Simulation summary

According to HSE, Zn on Se's site in MgZnSe2 (I-42d) has a (0/−) CTL above the VBM of 2.96 eV and a (0/−) CTL below the CBM of 0.10 eV. At the HSE level, a Cl_O center in M-TaYO4 (No. 15) (8f site at (0.16, 0.29, 0.66)) (remark: further charges may be stable) shows a (+/−) CTL above the VBM of 4.50 eV and a (+/−) CTL below the CBM of 1.22 eV. According to HSE, an Al_Ge center in Zn2GeSiN4 (No. 82) (remark: further charges may be stable) has a (0/−) CTL above the VBM of 0.43 eV and a (0/−) CTL below the CBM of 3.57 eV. At the HSE level, O vacancy in cubic Sc2O3 (Ia-3) shows a (−/2−) CTL above the VBM of 5.66 eV and a (−/2−) CTL below the CBM of 0.06 eV. According to r2SCAN+rVV10 with HSE06 band edges, Pb on Bi's site in Bi2Se3 (C2/m) (site 4i at 0.23 0 0.7) has a (+/−) CTL above the VBM of 0.47 eV and a (+/−) CTL below the CBM of 0.37 eV. According to HSE, Ti on Al's site in SrAl4O7 (C2/c) (site 8f at 0.17 0.09 0.79) has a (+/0) CTL above the VBM of 3.91 eV and a (+/0) CTL below the CBM of 1.64 eV. According to r2SCAN with HSE06 band edges, O vacancy in K3NaTh2O6 (C2/c) (site 8f at 0.15 0.27 0.65) (remark: further charges may be stable) has a (2+/+) CTL above the VBM of 2.41 eV, a (2+/+) CTL below the CBM of 2.85 eV, a (+/0) CTL above the VBM of 4.08 eV and a (+/0) CTL below the CBM of 1.19 eV. According to DD-RSH-CAM, As on S's site in vysotskite (PdS) (P42/m) has a (+/0) CTL above the VBM of 0.42 eV, a (+/0) CTL below the CBM of 0.35 eV, a (0/−) CTL above the VBM of 0.58 eV and a (0/−) CTL below the CBM of 0.18 eV.